Computed values

compound; system; functional; remark; result
bare W(110); ordered monolayer of the alcohol C4H10O (R-OH → RO* + ½ H2, R = butyl); rev-vdW-DF2; this kind of calculation missed its lab check; energetically most favorable coverage on a per-molecule basis (out of 3.54, 4.04 and 4.72) 3.54 molecules/nm²
pristine (0001) facet of Ru; ordered monolayer of the thiol C12H23F3S (R-SH → RS* + ½ H2, R = 12,12,12-trifluorododecyl); r²SCAN+rVV10 on rev-vdW-DF2 geometries; this kind of calculation missed its lab check; energetically most favorable coverage on a per-molecule basis (out of 3.17, 3.97 and 4.54) 3.17 molecules/nm²
(0001)-oriented alpha-quartz SiO2 substrate with 9.7 geminal surface hydroxyls per nm²; ordered monolayer of the aminosilane C15H35NSi (O-H* + R-SiMe2(NMe2) → O-SiMe2R* + HNMe2, R = undecyl); rev-vdW-DF2; this kind of calculation missed its lab check; energetically most favorable coverage on a per-molecule basis (out of 1.95, 2.44 and 3.25) 1.95 molecules/nm²
hydrogen-terminated silicon (111) surface with a single hydrogen atom on every outermost silicon atom; ordered monolayer of the alkene C14H28 (Si-H* + R-CH=CH2 → Si-CH2CH2R*, R = dodecyl); optB88-vdW on rev-vdW-DF2 geometries; this kind of calculation missed its lab check; energetically most favorable coverage on a per-molecule basis (out of 3.13, 3.91 and 5.21) 3.91 molecules/nm²
clean monoclinic WO3(001); ordered monolayer of the thiol C11H24S (R-SH → RS* + H*, R = undecyl, H* on a surface anion); optB88-vdW on rev-vdW-DF2 geometries; "this kind of calculation missed its lab check; at one density or more, protons moved, so the layer isn't quite the equation's product"; more stable of the coverages 1.84 and 3.69 by energy per molecule 3.69 molecules/nm²
hydroxylated α-Al2O3(0001) slab with 15.3 bridging OH per nm² of surface; ordered monolayer of the silanetriol C12H28O3Si (O-H* + R-Si(OH)3 → O-Si(OH)2R* + H2O, R = dodecyl); r²SCAN+rVV10 on rev-vdW-DF2 geometries; "this kind of calculation missed its lab check; the silanes aren't cross-linked"; more stable of the coverages 3.41 and 5.11 by energy per molecule 3.41 molecules/nm²
pristine (100) facet of Cu; ordered monolayer of the thiol C8H18S (R-SH → RS* + ½ H2, R = octyl); r²SCAN+rVV10 on rev-vdW-DF2 geometries; "this kind of calculation missed its lab check; without the metal adatoms that real thiolates bind"; energetically most favorable coverage on a per-molecule basis (out of 3.94, 4.51 and 5.26) 3.94 molecules/nm²
4H-SiC(0001), with one OH on each top Si atom; ordered monolayer of the silanetriol C12H28O3Si (O-H* + R-Si(OH)3 → O-Si(OH)2R* + H2O, R = dodecyl); rev-vdW-DF2; "this kind of calculation missed its lab check; on the hexagonally stacked one of this polytype's two terraces; the silanes aren't cross-linked"; energetically most favorable coverage on a per-molecule basis (out of 3.49, 4.07 and 4.88) 4.07 molecules/nm²
pristine TiN(100); ordered monolayer of the phosphonic acid C4H11O3P (R-PO(OH)2 → RPO3* + H2, R = butyl); r²SCAN+rVV10 on rev-vdW-DF2 geometries; this kind of calculation missed its lab check; energetically most favorable coverage on a per-molecule basis (out of 3.2, 3.74 and 4.48) 3.20 molecules/nm²
bare Cu2O(111); ordered monolayer of the phosphonic acid C6H2F5O3P (R-PO(OH)2 → RPO3H* + H*, R = pentafluorophenyl, H* on a surface anion); BEEF-vdW on rev-vdW-DF2 geometries; "this kind of calculation missed its lab check; a non-stoichiometric surface may be more stable; at one density or more, includes a rearrangement of the surface; at one density or more, a proton has passed between the heads, so the equation gives their average form"; more stable of the coverages 2.15 and 3.23 by energy per molecule 3.23 molecules/nm²
pristine (110) facet of Mo; ordered monolayer of the phosphonic acid C6H7O3P (R-PO(OH)2 → RPO3* + H2, R = phenyl); optB88-vdW on rev-vdW-DF2 geometries; this kind of calculation missed its lab check; energetically most favorable coverage on a per-molecule basis (out of 3.58, 4.09 and 4.77) 3.58 molecules/nm²
bare Au(111); ordered monolayer of the thiol C4H10S (R-SH → RS* + ½ H2, R = butyl); r²SCAN+rVV10 on rev-vdW-DF2 geometries; "this kind of calculation missed its lab check; without the metal adatoms that real thiolates bind; without the herringbone reconstruction"; energetically most favorable coverage on a per-molecule basis (out of 3.92, 4.58 and 5.49) 3.92 molecules/nm²